DFT results

Formula; Functional; Remark; Result
TbN(100) (Fm-3m)/InP(110) (F-43m) stack; r2SCAN+rVV10; -; "W_sep 0.708 J/m²; smallest cross-interface atomic separation 2.33 Å; interface dipole potential -1.64 eV"
CoSi(100) (P2_13)/CdS(11-20) (P6_3mc) stack; r2SCAN+rVV10; this method failed a lab check: work of separation; W_sep 1.09 J/m²
WC(10-10) (P-6m2)/FeCo(110) (Pm-3m) stack; r2SCAN+rVV10; -; "W_sep 4.97 J/m²; smallest cross-interface atomic separation 1.88 Å; contact potential difference Φ(WC) − Φ(FeCo) 0.387 eV"
Al2O3(100) (C2/m)/Si3Ge(210) (P-4m2) [diamond structure (310)] stack; r2SCAN+rVV10; -; "W_sep 0.543 J/m²; smallest cross-interface atomic separation 1.79 Å; interface dipole potential -1.10 eV"